DFT results

## CsKH2Cl4 (space group I422), using the CsKH2Br4 cell parameters
HSE results
conduction-band effective mass: 0.48 m0

## Sr2AuAsO6 (space group C2/m), ε_biax = +1.5% in the (010) plane
r²SCAN results
conduction-band effective mass: 3.64 m0

## CsKTeSe (space group P3m1)
HSE results
conduction-band effective mass: 0.36 m0

## Li2ReBr6 (space group P-31m)
r²SCAN results
remark: not the ground state; doubtful
conduction-band effective mass: 2.30 m0

## Mg3Cd3Se4Te2 (space group P3m1)
LDA results
conduction-band effective mass: 0.10 m0

## SrGe5Te6 (space group C2/m), using the SrSn5Te6 cell parameters
GGA-PBEsol results
conduction-band effective mass: 0.18 m0

## Cu2B2SSe3 (space group C2), C2 order with 42% unlike pairs
GGA-PBEsol results
remark: doubtful: it relaxed to a cell whose proportions differ from the given one's by over 8%
conduction-band effective mass: 0.42 m0

## γ-germanium nitride, ε_biax = -2.4% in the (110) plane
r²SCAN results
conduction-band effective mass: 0.34 m0